r2SCAN+rVV10 gives the (101) alpha-zinc(II) chloride surface a surface formation energy of 0.39 J/m2.